Calculated properties

single W adatom on the Mo(110) surface whose outermost layer is one-quarter Pb; r2SCAN+rVV10 (remark: the adatom is metastable, as it's lower once it enters or rearranges the surface; the added element's arrangement is assumed); minimum adatom–Mo distance in the ground-state adsorption geometry: 2.43 Å; adsorption height at the most stable site, measured from the clean surface's topmost atom: 1.01 Å; atoms-in-molecules (AIM) charge at the lowest-energy site: -0.14 e; adatom local spin magnetic moment, magnitude, by Hirshfeld analysis at the energetically most favourable site: 0.00 μ_B